silicon (100)-(2×1) with a single chlorine on each dimer atom, etch step Cl(g) → Cl (on its neighbour Si), with none of the surface's bonds parted (the first reaction of Cl• near the C-Si back bond of (*Si)2(*SiCl)CCl; C in place of the reacting Si atom), 1.18 nm^2 surface supercell; HSE06-D3(BJ)//r2SCAN+rVV10 (remark: this method missed its lab check on barriers; another bond may react more easily; its electronic state is in doubt; semilocal DFT tends to lower or remove radicals' barriers; the etchant has already bound at the start; the saddle may be that of another motion; without the halogen atom's spin-orbit coupling); transition-state energy (relative to the separated reactants) -1.02 eV
amorphous As2Se3 network, reaction Se-Se + H2O → Se-OH + H-Se of one molecule with one Se-Se bond, single bond picked as typical, 2.37 Å, attacked Se with Se/As neighbour counts 1/1, leaving Se with Se/As counts 1/1, angle 101° to the bond; r2SCAN on r2SCAN+rVV10 geometries (remark: barely checked against measurements; a learned potential made the glass; probably about 0.2 eV too low, to judge by coupled cluster on molecules); transition-state energy (relative to the free gas and the empty glass) 1.63 eV; activation barrier (from the molecule's lowest state beside the bond) 1.73 eV